Computed values

alpha-quartz SiO2 [P3221], Mg on Si's site next to Sn on Si's site, charge -1, spin 1/2, about C1 symmetry, nucleus: Si with 4 O at 1.60 to 1.63 Å, 3.37 Å from the atom with the most spin; DD-PBE0 on HSE06 geometries (remark: HSE06, which gave the structure, may spread the hole too far); atomic spin population (Voronoi partitioning): 0.002 electrons